Computed values

isolated neutral Ga–Ge diatomic system, lowest-energy state found, μ > 0 for Ge(δ+) polarity by scalar-relativistic r2SCAN -> dipole moment with the atoms 0.6 Å apart 0.08 D, dipole moment with the atoms 0.7 Å apart 0.16 D, dipole moment with the atoms 0.8 Å apart 0.06 D, dipole moment with the atoms 0.9 Å apart -0.11 D, dipole moment with the atoms 1 Å apart -0.20 D, dipole moment with the atoms 1.1 Å apart -0.04 D
AlN (aluminum nitride) (No. 186), ordered alloy formed by replacing 1 out of every 8 N atoms with Sb, wurtzite-type, uncharged Al8N7Sb cell in space group P3m1, [0001] tensile loading with all other stresses relaxed to zero by PBEsol -> σ_true (tension, ε = 10.3%) 21.7 GPa
MgO (magnesium oxide) (No. 225), substitutional phosphorus on the oxygen site, net magnetization 0 μB (q = +3), 1 μB (q = +2) by HSE06 (remark: it has rearranged away from the named sites; a lower electronic state was found; one charge is never the lowest (negative U); the carrier changes its orbital on the way; one vibration describes it poorly; from an extrapolated curve; such barriers missed their lab check, and real ones can be far lower) -> classical electron trapping barrier from configuration-coordinate potential energy curves, defect charge +3 before capture 0.26 eV
amorphous In-Ga-O with In:Ga = 1:1, O atom (neighbours Ga at 1.87 Å (which has 4 O), Ga at 1.97 Å (5 O), In at 2.11 Å (3 O); 3.3 Å from the defect) at an O vacancy holding one H (charge 0; as H on metal; the missing O was bonded to 3 Ga; nearest metals Ga at 1.8 Å, In at 2.0 Å, Ga at 2.7 Å, Ga at 3.3 Å and Ga at 3.4 Å) by r2SCAN (remark: a learned potential made the glass; this form is never the stable one in HSE06) -> local s spin magnetization inside the PAW sphere 0.002 electrons, p component of the local spin magnetization in the PAW sphere 0.059 electrons
elementary step O2* → 2O* on Ru(0001) with an O precoverage of 11.8 × 10¹⁴ atoms/cm², in-plane cell area 1.02 nm² by rev-vdW-DF2 -> transition-state O–O bond length for the bond being broken 1.70 angstrom, magnitude of the imaginary vibrational wavenumber at the saddle point, slab kept rigid 468 cm^-1, q_Bader(ads) at the TS -0.92 e, zero-point energy contribution to the forward activation barrier -0.03 eV
isolated neutral Ne–V diatomic system, lowest-lying state found, measured from the free-atom dissociation limit by scalar-relativistic MP2 (remark: not checked against measurements) -> interaction energy ΔE_int at 0.9 Å 69.43 eV, interaction energy ΔE_int at 1 Å 46.48 eV, interaction energy ΔE_int at 1.1 Å 30.55 eV, interaction energy ΔE_int at 1.2 Å 19.54 eV, interaction energy ΔE_int at 1.3 Å 12.45 eV, interaction energy ΔE_int at 1.4 Å 7.987 eV
HfO2(-111) (monoclinic, clean surface), one impact of a neutral 50 eV Ar atom, incident along the normal, aimed at a point 0.1 Å from the middle of the widest gap between the top atoms, on a line that passes 0.30 Å from O 2.0 Å below the top and 1.78 Å from Hf 1.5 Å below the top, slab at 0 K, at the moment of the greatest force on the projectile by r2SCAN+rVV10 on r2SCAN geometries (remark: not checked against measurements; one trajectory, not a mean) -> system potential energy measured from that of the unperturbed target and the free projectile 21.75 eV
Ru(dmbd)(CO)2* on a-Al2O3 (7.2 OH per nm²), formed via Ru(dmbd)(CO)3 → Ru(dmbd)(CO)2* + CO, reaction Ru(dmbd)(CO)2* + H2 → RuH(CO)2(dmbd·H)*, A = 1.11 nm² per cell by r2SCAN+rVV10 (remark: not checked against measurements; one patch of a glass that a learned potential made; the slab has a lower form) -> E(adsorbed products) − E(separated reactants) -0.08 eV
m-HfO2 (space group P21/c) with substitutional Al at 6.25% and Si at 3.12% of cation sites plus charge-compensating vacancies at 1.56% of O sites, unstressed, disorder represented by a single Hf29Al2SiO63 quasirandom cell by r2SCAN (remark: not checked against measurements) -> energy above the polar orthorhombic phase (Pca2_1) -51.4 meV per formula unit
solid Zr(C5H4tBu)2Cl2, molecular crystal, space group P21, 2 formula units per primitive cell, hypothetical packing copied from the Ti analogue by rev-vdW-DF2 (remark: this method missed its lab check on differences between like compounds; this functional's sublimation energies depend on the pseudopotentials) -> magnitude of the static lattice energy (vibrations neglected) 142.8 kJ mol⁻¹, molar enthalpy of sublimation at T = 298 K, taken as the electronic sublimation energy minus 2RT 137.9 kJ mol⁻¹, static sublimation energy without molecular relaxation 147.9 kJ mol⁻¹, negative of the monomer deformation energy in the crystal (−E_def) -5.1 kJ mol⁻¹
monoclinic HfO2(001) film with TaN(001) top and bottom electrodes, Ta atom (bonded to 6 N at 2.13 to 2.37 Å; 4.3 Å into the electrode from the electrode's outer plane) in a stack by r2SCAN (remark: one small model of the interface; the stack has a lower, rebuilt form) -> Bader atomic charge QB(Ta) in the electronic ground state 1.97 e
one Kr atom on free-standing graphene with a six-atom hole (one ring) whose 6 rim atoms each carry one H by r2SCAN+rVV10 -> zero-point contribution to the permeation TS energy with respect to the isolated gas-phase species 0.023 eV
interstitial H in amorphous In-Ga-Zn oxide (In:Ga:Zn = 1:1:2), 162-atom sample no. 7, Fermi level at the conduction band minimum, against ½H2 by HSE06 (remark: a learned potential made the glass; not checked against measurements; includes a lasting rearrangement of the glass) -> lowest formation energy over all sites for a hydroxyl next to two trapped electrons at charge -1 0.08 eV
low-density amorphous structure of InGaZnO4 at 5.24 grams per cubic centimetre, O atom (bonded to 2 In and 1 Zn; 1.68 Å from the defect) at interstitial H (charge -1; as a hydroxyl; nearest metals Ga at 2.5 Å, In at 2.6 Å, Zn at 2.8 Å, In at 3.0 Å and In at 3.1 Å) by HSE06 on r2SCAN geometries (remark: such values missed their lab check; a learned potential made the glass; metals trap two of the electrons, and in HSE06 such forms are almost never as stable as charge +1) -> ¹⁷O QCC (C_Q) 3.45 MHz
SiMe3Cl adsorbed on Si0.5Ge0.5(100)-(2×1), with one Cl on each dimer atom, 0.82 intact molecules per nm² by r2SCAN+rVV10 (remark: one random arrangement of the alloy) -> minimum non-bonding Cl···Cl separation, adsorbate to surface 3.48 angstrom
amorphous Ga-Zn-O with Ga:Zn = 1:2, interstitial H (charge 0; with a neutral H atom or a hole on O) by HSE06 on r2SCAN geometries (remark: not checked against measurements; a learned potential made the glass; such forms are almost never the stable ones; some sites aren't minima in HSE06; some sites ionize in HSE06) -> SD of the complete ESR hyperfine pattern from In, Ga and H (8-site average) 14.5 mT, total In, Ga and H hyperfine broadening of the ESR signal (1σ), lowest of 8 sites 7.7 mT, standard deviation σ of the entire electron paramagnetic resonance spectrum due to indium, gallium and hydrogen hyperfine splittings, largest of 8 sites 18.8 mT, SD (1σ) of the rms width of the whole EPR hyperfine pattern (In, Ga and H nuclei, 8 sites) 3.7 mT
gas-phase reaction CH3C(O)OH + Si(NH2)(OSiH3)3 → NH3 + Si(OSiH3)3(OC(O)(CH3)), second reactant: a molecular model of an amino group on oxide; surface modeled: silicon oxynitride by transition-state theory with Eckart tunneling on PW6B95-D3(BJ)//ωB97X-D3(BJ) (remark: not checked against measurements; overstated, as the saddle lies below the reactants) -> log10 of the bimolecular rate constant in cm³/(molecule·s) at 100 °C (high-pressure limit) -15.9, log10 of the bimolecular rate constant in cm³/(molecule·s) at 200 °C (high-pressure limit) -16.2, log10 of the bimolecular rate constant in cm³/(molecule·s) at 300 °C (high-pressure limit) -16.3, log10 of the bimolecular rate constant in cm³/(molecule·s) at 400 °C (high-pressure limit) -16.4
elementary step C2H5* + * → CH3* + CH2* on Si-terminated CoSi2(111) by rev-vdW-DF2 (remark: not checked against measurements) -> reaction energy at infinite separation of the adsorbed species 0.17 eV
rutile tin dioxide, vacancy-aluminum pair (v(O)–Al(Sn)), charge +2, spin 1/2, about Cs symmetry, nucleus: Sn with 6 O at 2.04 to 2.13 Å, 4.61 Å from the atom with the most spin, mean of 2 alike by HSE06 (remark: the isotropic part lacks core polarization) -> smallest-magnitude ¹¹⁹Sn A-tensor principal component 25.3 MHz, intermediate-magnitude principal component of the tin-119 hyperfine interaction 31.6 MHz, A(¹¹⁹Sn) principal value (largest in magnitude) 31.8 MHz
Si(110), H-capped at every top Si atom, with Br in place of 4.8 H per nm², removal of one surface atom as SiBr2(g), surface area of 1.25 nm² per cell by RPBE//r2SCAN+rVV10 (remark: not checked against measurements; an upper bound) -> energy of removal at the most favourable site found, using surface ligands where any are needed 3.43 eV
entrance-channel complex of the gas-phase ZrF4 + CH3 → ZrF3 + CH3F abstraction, doublet state by r2SCAN-D4//ωB97X-D3(BJ) (remark: not checked against measurements) -> H(298 K) − ΣH(free reactants, 298 K) -20.2 kJ mol⁻¹
isolated neutral V–Co diatomic system, lowest-lying state found, measured from the free-atom dissociation limit by scalar-relativistic PBE0 (remark: not checked against measurements) -> interaction energy ΔE_int at 0.2 Å 11391.7 eV, interaction energy ΔE_int at 0.25 Å 6917.9 eV, interaction energy ΔE_int at 0.3 Å 4428.4 eV, interaction energy ΔE_int at 0.35 Å 2989.2 eV, interaction energy ΔE_int at 0.4 Å 2113.4 eV, interaction energy ΔE_int at 0.45 Å 1533.4 eV
surface-bound OH on the Si-terminated (112) plane of tetragonal-phase MoSi2, in-plane cell area 1.24 nm² by optB88-vdW//rev-vdW-DF2 (remark: not checked against measurements; the surface itself rearranges; at best metastable in rev-vdW-DF2) -> E_form per adsorbate (mean, 14.5 nm⁻², reference states H2O(g), H2(g)) -1.08 eV, E_form per adsorbate (mean, 19.4 nm⁻², reference states H2O(g), H2(g)) -0.88 eV
Al5 Mo1 (No. 182) by rev-vdW-DF2 -> energy of a R-3c polymorph relative to this structure 0.006 eV/atom, energy of a P321 polymorph relative to this structure 0.004 eV/atom
CuAl2-type Zr2Rh, r2SCAN lattice parameters and atomic positions by r2SCAN (remark: the lattice has imaginary phonons at 295 K in one or more functionals) -> a-axis ρ₀λ figure of merit in the constant-mean-free-path approximation 10.3 ×10⁻¹⁶ Ω m², ρ₀λ product along c (constant mean free path approximation) 12.2 ×10⁻¹⁶ Ω m², resistivity × mean free path (constant MFP, based on direction-averaged conductivity) 10.8 ×10⁻¹⁶ Ω m²
BN (boron nitride) (No. 216), perfect dislocation with an angle of 60° between Burgers vector and line direction, 1/2⟨110⟩(111) slip system, line along ⟨110⟩, most stable core structure found, dipole array with a core–core distance of 12 Å by r2SCAN (remark: not checked against measurements) -> shortest B-N bond length at the B core 1.43 angstrom, maximum B–N bond length at the B core 1.72 angstrom, B–B bond distance in the B core 1.70 angstrom
TiB2 (P6/mmm), Si on Ti's site by optB86b-vdW on r2SCAN geometries (remark: not checked against measurements; may not be converged with the cell's size) -> E_sol(Si), μ_Si = E_bulk(Si), μ_Ti = E_bulk(Ti) 6.06 eV
LiNbO3-type lithium tantalate, substitutional arsenic on the tantalum site by r2SCAN -> nearest-neighbour As–O distance, charge state +1 1.80 angstrom, magnitude of the As displacement from its lattice site for defect charge +1 0.16 angstrom, nearest-neighbour As–O distance, charge state 0 1.81 angstrom, magnitude of the As displacement from its lattice site for defect charge 0 0.03 angstrom, nearest-neighbour As–O distance, charge state -2 1.87 angstrom, magnitude of the As displacement from its lattice site for defect charge -2 0.20 angstrom
interstitial H in amorphous Ga-Zn oxide (Ga:Zn = 2:1), mean over sites by DD-PBE0 (remark: a learned potential made the glass; not checked against measurements) -> lowest single-hop barrier, charge +1, proton hopping to another O 0.77 eV, lowest single-hop barrier from metal-bound H to hydroxyl, charge state -1 1.68 eV
an isolated pair of neutral Rb and Zr atoms, lowest electronic state found, relative to the separate atoms by scalar-relativistic Hartree-Fock (remark: not checked against measurements) -> interaction energy ΔE_int at 2.2 Å 3.721 eV, interaction energy ΔE_int at 2.4 Å 2.189 eV, interaction energy ΔE_int at 2.6 Å 1.349 eV, interaction energy ΔE_int at 2.8 Å 0.838 eV, interaction energy ΔE_int at 3 Å 0.512 eV
Ni(PF3)3(ads) → Ni(PF3)2(ads) + PF3(ads) on δ-Ni2Si(100) with Ni termination, axes b < a < c by harmonic transition-state theory on optB88-vdW//rev-vdW-DF2 (remark: the same calculation in rev-vdW-DF2 missed its lab check on barriers; a reactant or product has no intact minimum) -> log10 of the reverse rate coefficient in s⁻¹ per surface site at 300 °C, for unit coverages of the reacting species 7.7
crystalline TiO2 (P42/mnm), etch reaction TiO2(s) + 4 HCOOH(g) → Ti(HCOO)4(g) + 2 H2O(g) by HSE06-D3(BJ)//r2SCAN+rVV10 (remark: only r2SCAN+rVV10 has a lab check's verdict) -> overall energy of reaction per atom etched 1.34 eV